Computed values

optB88-vdW predicts that the (11-20) surface plane of AuYSi (space group #186) (slab thickness = 4.3 Å) has a surface energy γ of 1.54 J/m2.
DFT-r2SCAN predicts that the (1 1 0) surface plane of Pd5MnMg4 (space group #123) (slab thickness = 8.5 Å) (remark: not the ground state) has a surface energy γ of 1.31 J/m2.
DFT-HSE06 gives the (1 0 0) surface plane of Sn5Mg2 (space group #127) (slab thickness = 15.6 Å) (remark: doubtful: it includes the strain energy of another functional's geometry) a surface energy γ of 0.47 J/m2.
DFT-PBEsol predicts that the (100) surface of CaRu2C2 (space group I4/mmm) (5.7 Å film) has a surface energy γ of 1.72 J/m2.
SevenNet-0 (machine-learned potential) predicts that the (11-20) surface plane of ScLuLa2O6 (space group #187) (slab thickness = 7.5 Å) has a surface energy γ of 0.87 J/m2.
r2SCAN+D3(BJ) predicts that the (1 0 0) surface plane of Ag2CaSiSe4 (space group #23) (slab thickness = 14.1 Å) (remark: doubtful: the cells may differ in a second way, such as a distortion that only some of them made, so their differences needn't come from the stated change) has a surface energy γ of 0.38 J/m2.
PET-MAD-S 1.6+D3(BJ) (machine-learned potential) predicts that the (11-20) surface plane of SrBaLi2Sb2 (space group #164) (slab thickness = 7.2 Å) has a surface energy γ of 0.83 J/m2.
DFT-HSE06 gives the (0 0 1) surface plane of ZnAu (space group #198) (slab thickness = 10.0 Å) (remark: doubtful: it includes the strain energy of another functional's geometry) a surface energy γ of 0.87 J/m2.
DFT-PBEsol gives the (100) surface of BeAg2SnS4 (space group I-4) (8.4 Å film) a surface energy γ of 0.75 J/m2.
DFT-PBEsol predicts that the (110) surface of AuGeP2 (space group I-42d) (9.8 Å film) has a surface energy γ of 0.64 J/m2.
DFT-r2SCAN predicts that the (1 1 0) surface plane of SnPd5 (space group #12) (slab thickness = 10.8 Å) has a surface energy γ of 1.58 J/m2.
r2SCAN+rVV10 predicts that the (11-20) surface plane of AgLiC2 (space group #187) (slab thickness = 9.4 Å) (remark: doubtful: it includes the strain energy of another functional's geometry) has a surface energy γ of 0.43 J/m2.
DFT-PBEsol predicts that the (11-20) surface plane of Al2CoTi (space group #160) (slab thickness = 8.5 Å) has a surface energy γ of 1.45 J/m2.
vdW-DF-C09 gives the (11-20) surface plane of Ni2PdCo (space group #187) (slab thickness = 7.7 Å) (remark: doubtful: it includes the strain energy of another functional's geometry) a surface energy γ of 2.75 J/m2.
DFT-HSE06 gives the (1 0 0) surface plane of Sn2ZnY (space group #129) (slab thickness = 6.5 Å) (remark: doubtful: it includes the strain energy of another functional's geometry) a surface energy γ of 1.00 J/m2.
SevenNet-l3i5 (machine-learned potential) gives the (0 1 0) surface plane of Pd4Pt3Hf (space group #71) (slab thickness = 8.0 Å) a surface energy γ of 1.53 J/m2.
DFT (LDA) gives the (11-20) surface plane of WC-type TaN (slab thickness = 8.8 Å) (remark: doubtful: it includes the strain energy of another functional's geometry) a surface energy γ of 3.60 J/m2.
DFT-HSE06 gives the (1 0 0) surface plane of In3Hf2Mg (space group #65) (slab thickness = 4.2 Å) (remark: doubtful: it includes the strain energy of another functional's geometry) a surface energy γ of 1.50 J/m2.
HISS gives the (1 1 0) surface plane of NiCo2B (space group #82) (slab thickness = 11.8 Å) (remark: doubtful: it includes the strain energy of another functional's geometry) a surface energy γ of 1.96 J/m2.
BEEF-vdW predicts that the (10-11) surface of Nb6Mn7 (space group R-3m) (4.1 Å film) (remark: doubtful: it includes the strain energy of another functional's geometry) has a surface energy γ of 2.96 J/m2.
DFT-HSE06 gives the (100) surface of Ni5Sn (space group Cmmm) (3.7 Å film) (remark: doubtful: it includes the strain energy of another functional's geometry) a surface energy γ of 1.34 J/m2.
DFT-HSE06 gives the (1 0 0) surface plane of SnAg2CaS4 (space group #121) (slab thickness = 12.2 Å) a surface energy γ of 0.63 J/m2.
DFT-r2SCAN gives the (11-20) surface plane of AgCsTeCl6 (space group #149) (slab thickness = 6.9 Å) (remark: doubtful: it includes the strain energy of another functional's geometry) a surface energy γ of 0.13 J/m2.
optB88-vdW predicts that the (1 1 0) surface plane of MoV2Nb (space group #123) (slab thickness = 6.5 Å) (remark: doubtful: it includes the strain energy of another functional's geometry) has a surface energy γ of 2.62 J/m2.
HISS gives the (10-10) surface plane of Cu3Ni3Ti2 (space group #155) (slab thickness = 5.9 Å) (remark: doubtful: it includes the strain energy of another functional's geometry) a surface energy γ of 2.24 J/m2.
PBEsol+SOC gives the (0001) surface plane of Co2Se3 (space group #167) (slab thickness = 5.2 Å) a surface energy γ of 0.79 J/m2.
DFT-PBEsol predicts that the (0 1 0) surface plane of PdMo2Hf3 (space group #65) (slab thickness = 13.7 Å) has a surface energy γ of 2.65 J/m2.
DFT-HSE06 predicts that the (11-20) surface of RbBrF6 (space group R-3m) (7.8 Å film) has a surface energy γ of 0.04 J/m2.
WC predicts that the (1 1 0) surface plane of Ni2PdSc3 (space group #123) (slab thickness = 4.5 Å) (remark: doubtful: it includes the strain energy of another functional's geometry) has a surface energy γ of 1.49 J/m2.
HISS predicts that the (0 1 0) surface plane of ordered CdS0.6Se0.4 (space group #44) (slab thickness = 10.5 Å) (remark: doubtful: it includes the strain energy of another functional's geometry) has a surface energy γ of 0.38 J/m2.
DFT (LDA) gives the (0 0 1) surface plane of VTaSi (space group #62) (slab thickness = 3.9 Å) (remark: doubtful: it includes the strain energy of another functional's geometry) a surface energy γ of 3.28 J/m2.
DFT-PBEsol predicts that the (010) surface of YPd6Zn5 (space group Cmmm) (12.3 Å film) has a surface energy γ of 1.60 J/m2.